Computed values

[DFT (r2SCAN)] tetragonal Ti2Ag (space group I4/mmm), (101) slab, film thickness 8.4 Å: E_surf = 2.0 J m-2
[DFT-PBEsol] tetragonal YFePdSi2 (space group I-4m2), (100) slab, film thickness 9.9 Å: E_surf = 2.1 J m-2
[DFT (r2SCAN)] monoclinic Pd3AsSe (space group C2/m), (001) slab, film thickness 12.8 Å: E_surf = 0.5 J m-2
[DFT (r2SCAN)] Sc6AsS5 (space group C2/m), (010) surface, 11.0 Å film: E_surf = 1.1 J m-2
[GAM] Sr4PbS5 (space group I4/mmm), (100) surface, 6.3 Å film: E_surf = 0.8 J m-2
[DFT (r2SCAN)] orthorhombic Ca6Pt5Ag (space group Cmmm), (010) slab, film thickness 7.3 Å: E_surf = 0.9 J m-2
[hybrid DFT (HSE06)] orthorhombic Rb2Pd3S4 (space group Fddd), (010) slab, film thickness 8.0 Å (remark: doubtful: it includes the strain energy of another functional's geometry): E_surf = 0.9 J m-2
[r2SCAN+SOC] Sc2GeTe4 (space group P-1), (001) surface, 12.8 Å film (remark: doubtful: it includes the strain energy of another functional's geometry): E_surf = 0.8 J m-2